First-principles data

The reaction OH* + OctSH → C8H17S* + H2O (OctSH = 1-octanethiol) on OH-terminated amorphous HfO₂ (6.7 OH nm⁻²) (2.39 nm² cell, gas at 10 Pa) was studied in transition-state theory on r2SCAN+rVV10 (remark: this method missed its lab check on sticking probabilities; a lower path may exist; one patch of a glass that a learned potential made), where its log10(net TOF / s⁻¹) at 150 °C, without competing reactions equals 1.4, its log10(net TOF / s⁻¹) at 250 °C, without competing reactions equals 2.7, its log10(net TOF / s⁻¹) at 350 °C, without competing reactions equals 2.4 and its log10(net TOF / s⁻¹) at 450 °C, without competing reactions equals 2.1.
The reaction Ru(acac)2(CO)2 → Ru(acac)2(CO)* + CO* (Ru(acac)2(CO)2 = bis(acetylacetonato)dicarbonylruthenium) at a full inhibitor layer of acetylacetone (enol) (bound by Hacac → C5H7O2* + ½ H2; 2.5 per nm²) on clean Ru(0001) surface (1.57 nm² cell, gas at 10 Pa) was studied in transition-state theory on r2SCAN+rVV10 (remark: not checked against measurements; a higher saddle may lie on the way; from a constrained structure, not a true saddle; other bonds change too; the product can fall back, so it assumes a further step that takes 1 s; with estimated vibrations), where its log10(net TOF / s⁻¹) at 150 °C, without competing reactions equals -16.8, its log10(net TOF / s⁻¹) at 250 °C, without competing reactions equals -16.5 and its log10(net TOF / s⁻¹) at 350 °C, without competing reactions equals -16.4.
Within transition-state theory on optB88-vdW//r2SCAN+rVV10, the reaction Mo(CO)6 → Mo(CO)5* + CO* at a full inhibitor layer of butanal (bound by butanal → C4H7O* + ½ H2; 5.6 per nm²) on TiN(100) (clean surface) (1.78 nm² cell, gas at 10 Pa) (remark: not checked against measurements; from a constrained structure, not a true saddle; the product can fall back, so it assumes a further step that takes 1 s; with estimated vibrations) is found to have a log10(net TOF / s⁻¹) at 150 °C, without competing reactions of -31.1, a log10(net TOF / s⁻¹) at 250 °C, without competing reactions of -28.2 and a log10(net TOF / s⁻¹) at 350 °C, without competing reactions of -26.2.
The reaction C11H26NSi* + H2O → C11H27NSi + OH* at a full inhibitor layer of (dimethylamino)dimethyl(octyl)silane (bound by SiMe2(nOct)(NMe2) → SiC11H26N* + CH3*; 1.3 per nm²) on clean W(110) surface (1.48 nm² cell, gas at 10 Pa) was studied in transition-state theory on rev-vdW-DF2//r2SCAN+rVV10 (remark: r2SCAN+rVV10 missed its lab check on layers' densities and losses; crowded by its periodic images; its electronic state is in doubt; the adsorbed product is no minimum; the loss may only thin the layer; the products lie above the transition state; with estimated vibrations), where its log10(net TOF / s⁻¹) at 150 °C, without competing reactions equals -18.6, its log10(net TOF / s⁻¹) at 250 °C, without competing reactions equals -10.9, its log10(net TOF / s⁻¹) at 350 °C, without competing reactions equals -5.8 and its log10(net TOF / s⁻¹) at 450 °C, without competing reactions equals -2.1.